First-principles data

1. (001)-oriented rock-salt MgO/ZnO superlattice, alternating layers 3 and 1 cation planes thick, unstressed, P4/mmm structure, pseudocubic setting with a ≤ b: r²SCAN+rVV10 (remark: not checked against measurements) lattice constant a 4.208 Å, unit-cell dimension b 4.208 Å, unit-cell dimension c 4.205 Å, V per formula unit 18.62 Å3
2. (Mg, Si) co-doped layered hexagonal AlN with 8.33% Mg and 8.33% Si on the cation sites, layers held flat, in-plane lattice fixed to that of wurtzite (0001) at -2% biaxial strain, one Al40Mg4Si4N48 special quasirandom structure: r²SCAN+rVV10 (remark: not checked against measurements) a 3.047 Å, cell length c 4.559 Å
3. (Mg, Ge) co-doped layered hexagonal AlN with 4.17% Mg and 4.17% Ge on the cation sites, layers held flat, no applied stress, one SQS realization with cell contents Al44Mg2Ge2N48: DFT (LDA) (remark: not checked against measurements) a 3.285 Å, cell length c 4.126 Å
4. (Ca, Ti) co-doped layered hexagonal AlN with 16.7% Ca and 16.7% Ti on the cation sites, layers held flat, in-plane lattice fixed to that of wurtzite (0001) at -3% biaxial strain, one Al32Ca8Ti8N48 special quasirandom structure: DFT (LDA) (remark: not checked against measurements) a 3.132 Å, cell length c 4.567 Å
5. rs-GaN with 4.17 cation% Zn and 4.17 cation% Sn, no applied stress, one SQS realization with cell contents Ga44Zn2Sn2N48: r²SCAN+rVV10 (remark: not checked against measurements) a 4.233 Å
6. rs-GaN with 25 cation% Zn and 25 cation% Sn, no applied stress, one SQS realization with cell contents Ga24Zn12Sn12N48: DFT-PBEsol (remark: not checked against measurements) a 4.405 Å
7. polar Pca2₁ Hf0.5Zr0.5O2 with cation-site fractions of 6.25% Mg and 6.25% W, no applied stress, one SQS realization with cell contents Hf14Zr14Mg2W2O64: DFT (r2SCAN) (remark: not checked against measurements) a 5.261 Å, cell length b 5.028 Å, cell length c 5.065 Å
8. zinc blende AlN co-doped with 25% Ca and 25% Sn on the cation sites, no applied stress, one SQS realization with cell contents Al24Ca12Sn12N48: DFT-PBEsol (remark: not checked against measurements) a 4.722 Å
9. zinc blende AlN co-doped with 4.17% Sr and 4.17% Ti on the cation sites, no applied stress, one SQS realization with cell contents Al44Sr2Ti2N48: r²SCAN+rVV10 (remark: not checked against measurements) a 4.422 Å
10. layered hexagonal (held flat) Al0.67Sc0.33N with Ca on 8.33% of the cation sites and Hf on 8.33% of the cation sites, stress-free, one quasi-random Al24Sc16Hf4Ca4N48 cell: DFT (LDA) (remark: not checked against measurements) a 3.496 Å, cell length c 4.343 Å
11. zinc blende AlN with Si on 2.08% of the cation sites and C on 2.08% of the anion sites, stress-free, one quasi-random Al47SiCN47 cell: r²SCAN+rVV10 (remark: not checked against measurements) a 4.365 Å
12. rutile TiO2 with 1 Be for Ti and 2 Sb for Ti in 16 formula units, lowest arrangement found, stress-free, space group P1, the ideal rutile cell's axes a ≤ b: DFT (LDA) (remark: not checked against measurements; the rutile cell is partly reconstructed; the rutile cell can't hold a distortion that may lower it) lattice constant a 4.562 Å, unit-cell dimension b 4.612 Å, unit-cell dimension c 2.930 Å, V per formula unit 30.82 Å3, maximum angular distortion of the unit cell from 90° 0.1 °
13. wurtzite Zn0.67Mg0.33O:In with 4.17% cation-site substitution and 2.08% of cation sites vacant for charge compensation, no applied stress, one SQS realization with cell contents Zn29Mg16In2O48: r²SCAN+rVV10 (remark: not checked against measurements) a 3.272 Å, cell length c 5.092 Å
14. 16-formula-unit anatase TiO2 cell containing 1 substitutional Gd_Ti and 1 interstitial H_i, lowest-energy config. found, stress = 0, SG Pm, ideal anatase axes a ≤ b: DFT-PBEsol (remark: not checked against measurements) lattice constant a 3.788 Å, unit-cell dimension b 3.798 Å, unit-cell dimension c 9.772 Å, V per formula unit 35.14 Å3, maximum angular distortion of the unit cell from 90° 0.5 °
15. rock salt ZnO with Al on 4.17% of the cation sites and compensating vacancies on 2.08% of the cation sites, stress-free, one quasi-random Zn45Al2O48 cell: r²SCAN+rVV10 a 4.242 Å
16. zb-Al0.75Sc0.25N supercell whose cation sublattice is 8.33% beryllium and whose anion sublattice is 8.33% oxygen, no applied stress, one SQS realization with cell contents Al32Sc12Be4N44O4: DFT (LDA) (remark: not checked against measurements) a 4.424 Å